AcAg2BSe4 in I222 by SevenNet-0 (machine-learned potential) -> K0 52 GPa
AgInSTe in I212121 by SevenNet-0 (machine-learned potential) -> K0 38 GPa
LaMg4Ge3 in P4/mmm by PET-OMAD-S (machine-learned potential) -> K0 54 GPa
Sr2Ir2GaGe in P4mm by PET-OMAD-S (machine-learned potential) -> K0 49 GPa
Li2ZnSi in F-43m by PET-OMAD-S (machine-learned potential) -> K0 59 GPa
ordered BaGa2Se1.5S0.5Te2 in Pm by PET-MAD-S 1.6 (machine-learned potential) -> K0 27 GPa
ScMoCr4 in F-43m by HSE -> K0 234 GPa
MgCdZnS3 in Cm by PET-OMAD-S (machine-learned potential) -> K0 63 GPa
HfV2AlIn3 in Fmm2 by PET-OMat-S (machine-learned potential) -> K0 101 GPa
Cu2HgSiSe4 in I-42m by r²SCAN -> K0 66 GPa
ordered Hf0.5Zr0.5Ni2B2 in Cmmm by MACE-MPA-0 (machine-learned potential) -> K0 208 GPa
NiSnTe2 in R-3m by GGA-PBEsol -> K0 72 GPa